compound & symmetry & system & theory & volume [A^3/atom] \\
\hline
Mg3Ga12As14 & P3m1 & - & r2SCAN & 23 \\
BaCuP & P63/mmc & - & r2SCAN & 23 \\
L21 Pd$_{2}$TiIn & - & - & r2SCAN & 16 \\
monoclinic W-Ni-Pd compound W$_{2}$Ni$_{7}$Pd & C2/m & - & r2SCAN & 12 \\
Zn15PtSn8O32 & C2/m & no spin & r²SCANh & 12 \\
orthorhombic Ta$_{6}$PdTe (tantalum palladium telluride) & Cmcm & - & PBEsol & 19 \\
rhombohedral Mg$_{23}$OsMo$_{8}$O$_{48}$ (magnesium osmium molybdenum oxide) & R3 & - & HSE06 & 10 \\
monoclinic Te$_{3}$S$_{2}$O$_{15}$ & P2$_{1}$/m & - & r²SCAN+D4 & 13 \\
triclinic Bi$_{4}$Ge$_{6}$O$_{17}$Se & P1 & - & r²SCANh & 16 \\
Al1 B2 Bi1 O6 & R$\bar{3}$ & - & r2SCAN & 10 \\
Cs7MgTe5F23 & P-1 & - & r²SCAN+rVV10 & 20 \\
rhombohedral Li$_{2}$CaHf$_{2}$N$_{4}$ (lithium calcium hafnium nitride) & R-3m & - & r²SCAN+rVV10 & 11 \\
tetragonal Hf-Au compound HfAu & P4/nmm & - & r2SCAN & 19 \\
triclinic Sr$_{23}$CuW$_{7}$ReO$_{48}$ & P1 & - & r²SCANh & 15 \\
trigonal Cs$_{5}$Pd$_{7}$Sc$_{5}$Te$_{19}$ (cesium palladium scandium telluride) & P3m1 & - & r²SCAN+rVV10 & 30 \\
tetragonal ScPt$_{5}$Ge (scandium platinum germanide) & P4/mmm & - & r2SCAN & 16 \\